{"formula": "silver(I) fluoride", "sg": "P6_3/mmc", "xc": "r2SCAN meta-GGA", "calculated least direct gap [eV]": 0.72, "experiment": "AgF (Fm-3m): smallest direct gap = 4.63 eV (single crystal, direct transition at zone centre)"}
{"formula": "SbO(PO4)", "sg": "C2/c", "xc": "HSE06 hybrid DFT", "calculated least direct gap [eV]": 4.94}